- trigonal Fe₂Ni (P3̄m1, #164): WC total magnetic moment per atom 1.9 μB/atom
- CrVO3 (R3c): LDA total magnetic moment per atom 0.2 μB/atom
- MnCoNi2 (F-43m): GGA-PBE total magnetic moment per atom 1.5 μB/atom
- monoclinic MgVCrO₄ (C2/c, #15): r²SCAN total magnetic moment per atom 0.0 μB/atom